At the r2SCAN level, the (110) face of Mg3V2O8 (Cmce, orthorhombic) shows a NH3 adsorption energy with the functional used in this calculation of -1.36 eV.